{"compound": "Ag5AsBr2", "space_group": "R-3m, No. 166", "method": "LDA", "calculated band gap [eV]": 0.0}
{"compound": "PbSiCSn", "space_group": "Pmn21", "method": "r²SCAN", "calculated band gap [eV]": 0.0}